* a-InGaZnO₄ (cooling rate 270 K/ps), Zn atom (neighbours O at 1.91, 1.96, 1.99 and 2.03 Å; nearest metal Zn at 3.05 Å), defect-free, quenched sample 6: HSE06 ΔSCF on r2SCAN geometries (remark: not checked against measurements; a learned potential made the glass) Zn 2p BE shift vs. mean Zn BE of the defect-free film -0.53 eV